Within r2SCAN+rVV10, the rubidium yttrium copper selenide RbYCuSe3 (P21/m) is found to have an energy of formation of -1.4 eV per atom.
intermetallic BaSr5In6 (Cmmm) was studied in DFT (r2SCAN), where its energy of formation equals -0.5 eV per atom.
Within DFT (r2SCAN), intermetallic TiNbAl (P63/mmc) is found to have an energy of formation of -0.4 eV per atom.
Ta3Mn8In (P3m1) was studied in DFT (r2SCAN), where its energy of formation equals 0.0 eV per atom.
Within DFT (r2SCAN), BaSrIn2Sn2 (P63/mmc) is found to have an energy of formation of -0.7 eV per atom.
Within r2SCAN+U, the sodium silver plutonium bromide NaAgPuBr5 (C2/c) is found to have an energy of formation of -1.5 eV per atom.
Within DFT (r2SCAN), intermetallic VPd6Cu2 (C2/m) is found to have an energy of formation of -0.2 eV per atom.
AgPtAuF6 (P-31c) was studied in DFT (r2SCAN), where its energy of formation equals -1.2 eV per atom.
Within DFT (r2SCAN), intermetallic Zr2V3Fe (R-3m) is found to have an energy of formation of -0.1 eV per atom.
Within r2SCAN+rVV10, the cesium actinium bismuth sulfide Cs2AcBiS4 (P2/m) is found to have an energy of formation of -1.6 eV per atom.
RbK4Np3O12 (I4/mmm) was studied in r2SCAN+U, where its energy of formation equals -2.6 eV per atom.
Within DFT (r2SCAN), intermetallic VCoRhGa (F-43m) is found to have an energy of formation of -0.5 eV per atom.
AuKH2F8 (C2/m) was studied in DFT (r2SCAN), where its energy of formation equals -1.7 eV per atom.
L12 uranium trialuminide was studied in DFT (r2SCAN), where its energy of formation equals -0.3 eV per atom. Experiment gives UAl3 (Pm-3m) a formation enthalpy of -114.3 kJ/mol, or -0.2962 eV/atom.
Within DFT (r2SCAN), the calcium platinum zinc phosphide Ca2Pt7ZnP3 (I-4m2) is found to have an energy of formation of -0.9 eV per atom.
intermetallic MgZrTi2 (P4mm) was studied in DFT (r2SCAN), where its energy of formation equals 0.0 eV per atom.